Computed values

With DFT-PBEsol, we obtain for TbSeO3Cl (010) in #62 (3.5 Å thick layer) a surface energy of 0.42 J/m².